Simulation summary

| crystal | space group | functional | result |
|---|---|---|---|
| BaPbSe$_2$ | R$\bar{3}$m | r2SCANh | computed minimum vertical gap between the valence and conduction bands 2.43 eV; D$_{calc}$ 6.33 g cm⁻³ |
| SrCa2Br6 | R-3 | HSE06 hybrid DFT | computed minimum vertical gap between the valence and conduction bands 5.71 eV |
| TlAgS | P4/nmm | HSE06 hybrid DFT | computed minimum vertical gap between the valence and conduction bands 1.50 eV |
| Cs$_2$InSbCl$_6$ | R$\bar{3}$ | HSE06 hybrid DFT | computed minimum vertical gap between the valence and conduction bands 1.39 eV |
| PbCdF$_6$ | R$\bar{3}$ | r2SCAN meta-GGA | computed minimum vertical gap between the valence and conduction bands 3.07 eV |
| MgTeO$_4$ | P2/c | r2SCAN meta-GGA | computed minimum vertical gap between the valence and conduction bands 2.62 eV |
| CsLiAs$_2$O$_6$ | C2 | r2SCAN meta-GGA | computed minimum vertical gap between the valence and conduction bands 4.19 eV |
| ZrNI | R-3m | HSE06 hybrid DFT | computed minimum vertical gap between the valence and conduction bands 2.76 eV |
| Cs$_2$NaAlP$_2$ | Ibam | HSE06 hybrid DFT | computed minimum vertical gap between the valence and conduction bands 2.52 eV |
| silver tetrafluoroaurate (AgAuF$_4$) | I4/mcm | HSE06 hybrid DFT | computed minimum vertical gap between the valence and conduction bands 2.61 eV |
| Ca3YSb3 | C2 | HSE06 hybrid DFT | computed minimum vertical gap between the valence and conduction bands 1.07 eV |
| Si$_5$Te$_8$I$_2$Br$_2$ | P1 | r2SCAN+D4 | computed minimum vertical gap between the valence and conduction bands 1.17 eV |